Simulation summary

| Formula | Symmetry | Case | Theory | Remark | Formation energy E_f [eV] |
|---|---|---|---|---|---|
| RuZr4 | I4/m, #87 | neutral Ru-site vacancy, 25-atom cell, Ru-rich | DFT-LDA | doubtful: it includes the strain energy of another functional's geometry | 2.17 |
| Al2Ga5As2Sb5 | P1, #1 | neutral Ga-site vacancy (site 2 of 5), 28-atom cell, from the pure elements | HSE06 hybrid DFT | doubtful: it includes the strain energy of another functional's geometry | 3.43 |
| CuGe | P63/mmc | neutral Ge vacancy, 32-atom cell, Ge-rich | r2SCAN meta-GGA | - | 0.92 |
| AuSn3 | C2 | neutral Au interstitial, 32-atom cell, Sn-rich | vdW-DF-cx | doubtful: it includes the strain energy of another functional's geometry | 1.03 |